DFT results

| Formula | Space group | Case | Functional | Remark | Result |
|---|---|---|---|---|---|
| tetragonal Na3SbS4 (100) | - | 10.6 Å slab | PBEsol | - | E_vac − E_VBM 6.14 eV |
| BaAs3 (010) | P21/c | 15.7 Å slab | rev-vdW-DF2 | doubtful: it includes the strain energy of another functional's geometry | E_surf 0.57 J m-2 |
| PNF2 | Cmc21 | - | PET-MAD-S 1.6+D3(BJ) (machine-learned potential) | - | heat of formation -1.97 eV atom⁻¹ |
| Heusler-type Mn3Si | - | Pt_Si center, 1/8 substitution | r2SCAN | doubtful: the cells may be in different spin or electronic states, so their differences needn't come from the stated change | substitution energy E_sub -2.14 eV |
| CrIr (11-20) | P-6m2 | 6.6 Å slab | r2SCAN | doubtful: the cells may be in different spin or electronic states, so their differences needn't come from the stated change | density of states N(E) averaged over approximately EF ± 0.2 eV 0.993 states/eV per atom |
| BaIrCu (100) | C2/m | 21.2 Å slab | PBEsol | - | work function Φ 2.54 eV |
| La2RuPd | Fm-3m | (110) surface, 7.5 Å film | optB88-vdW | doubtful: it includes the strain energy of another functional's geometry | E_surf 1.14 J m-2 |
| YAuO2 (10-10) | P63/mmc | 12.2 Å slab | r2SCAN | - | mean nearest-neighbour distance 2.068 angstrom; slab thickness between the outermost nuclei 11.10 angstrom; minimum nearest-neighbour distance 2.013 angstrom |
| Co7Ni2Cu | P3m1 | Mn substituting for Co (site 5 of 7), 3.57% Mn | r2SCAN | - | density of states N(E) averaged over approximately EF ± 0.4 eV 0.750 states/eV per atom; spin polarization around the Fermi energy -65.22 %; total magnetic moment per cell 56.7 μ_B; maximum atom-resolved spin moment 3.299 μ_B |
| L12 Pd3Ag (111) | - | 9.0 Å slab | r2SCAN+SOC | doubtful: it includes the strain energy of another functional's geometry | E_surf 1.37 J m-2 |
| IrBiS | Pca21 | (100) surface, 6.1 Å film | HSE06 | - | calculated bandgap 0.72 eV |
| Co5Ni7B4 | P1 | - | PBEsol | doubtful: the cells may differ in a second way, such as a distortion that only some of them made, so their differences needn't come from the stated change | heat of formation -0.21 eV atom⁻¹ |
| Ta2NbRu4Co5 | Pm | - | HSE06 | - | density of states N(E) averaged over approximately EF ± 0.4 eV 0.598 states/eV per atom |
| BiBr3 | R-3 | - | r2SCAN+D3(BJ) | - | C44 4.84 GPa; Poisson's ratio (Voigt–Reuss–Hill average) 0.278 |
| V6Ga2C (101) | I4/mmm | 13.2 Å slab | r2SCAN+SOC | doubtful: it includes the strain energy of another functional's geometry | E_surf 2.43 J m-2 |
| AgCu8 (0001) | R-3 | 6.3 Å slab | r2SCAN | - | work function Φ 4.79 eV |
| Rb4Cu3AuO8 | Cm | - | r2SCAN | - | CBM effective mass 1.61 mₑ |
| YAu4Sn | P4/mmm | (101) surface, 13.5 Å film | HSEsol | - | calculated bandgap 0.00 eV |
| HfPd2Cu | - | slab cut parallel to the (100) plane, ~8 Å thick ({110} of the parent tetragonal lattice), outermost Cu replaced by Ni | PBEsol | - | mean nearest-neighbour distance 2.670 angstrom; distance between the outermost atomic planes 5.855 angstrom; nearest-neighbour separation between a substitutional atom and the host film 2.605 angstrom |
| Mg2Cu (010) | Fddd | 6.7 Å slab | BEEF-vdW | - | density of states N(E) averaged over approximately EF ± 0.2 eV 0.523 states/eV per atom |
| ordered Mg0.125Zn0.875O | C2 | - | WC | - | calculated widest DOS gap near the Fermi level EF 1.092 eV; calculated E_gap (HOMO-LUMO) 1.092 eV |
| Sr3GeO5 | I4/mcm | Sn substituting for Ge, 1 in 4 | HSE06 | doubtful: it includes the strain energy of another functional's geometry | substitution energy E_sub 2.44 eV |
| CaPd4Bi2 | P42/mnm | Sr_Ca center, 1/4 substitution | HSE06 | - | density of states N(E) averaged over approximately EF ± 0.4 eV 0.394 states/eV per atom |
| Hf2Sb | I4/mmm | (001) surface, 14.2 Å film | HSEsol | - | density of states N(E) averaged over approximately EF ± 0.2 eV 0.895 states/eV per atom |
| Sc4Sb3Se | Pmm2 | Sc_Sb^{0} center (site 1 of 3), 32-site supercell | HSE06 | - | density of states N(E) averaged over approximately EF ± 0.4 eV 0.464 states/eV per atom |
| CaAg2Ga (10-10) | R-3m | 5.2 Å slab | LDA | doubtful | density of states N(E) averaged over approximately EF ± 0.2 eV 0.515 states/eV per atom |
| Ru4Al3B2 | P4/mmm | V_Al^{0} center (next to 2 Al, 4 B and 8 Ru), 36-site supercell | rev-vdW-DF2 | - | density of states N(E) averaged over approximately EF ± 0.4 eV 0.430 states/eV per atom |
| La2Pd3Zn4Al | P-4m2 | La_Pd^{0} center (8-fold site), 30-atom simulation cell, with respect to the elemental phases | PBEsol | - | formation energy E_f 2.06 eV |
| TaRuPt2 | P4/mmm | O_i^{0} center, 32-site supercell | r2SCAN | - | density of states N(E) averaged over approximately EF ± 0.4 eV 0.560 states/eV per atom |
| Nb2AlC MAX phase | - | - | r2SCAN+SOC | - | density of states N(E) averaged over approximately EF ± 0.4 eV 0.339 states/eV per atom |
| LaPS | Pnma | Si_P center, 1/8 substitution | r2SCAN | - | cell length a 5.762 angstrom; lattice constant b 5.648 angstrom; c-axis lattice parameter 17.32 angstrom; average bond length at the dopant site (2 nearest neighbors) 2.275 angstrom; change in average atomic volume 0.537 % |
| FeNi2 | P-62m | - | HISS | doubtful: the cell isn't fully relaxed | density of states N(E) averaged over approximately EF ± 0.4 eV 0.253 states/eV per atom; spin polarization around the Fermi energy -11.61 %; maximum atom-resolved spin moment 3.452 μ_B |